Computed values

intermetallic Pd3Ni5 (Cmmm)
functional: EAM (force field)
shear modulus (Hill average): 50.19 GPa
Young's modulus (Hill average): 135.2 GPa
highest zone-centre vibration of the computed cell: 265.5 cm⁻¹
Poisson's ratio (Hill average): 0.347
longitudinal speed of sound in a polycrystal: 4.607 km/s
transverse speed of sound in a polycrystal: 2.230 km/s

TiNbMn4 (P-3m1)
functional: HISS
computed band gap: 0.0 eV

CaInClBr2 (Cmcm), (110) surface plane, 12.2 Å thick
functional: DFT-r2SCAN
computed smallest direct gap: 3.268 eV

intermetallic Ni2In3Au5Ag2 (Imm2)
functional: PET-OMat-S (machine-learned potential)
formation energy: -0.1 eV/atom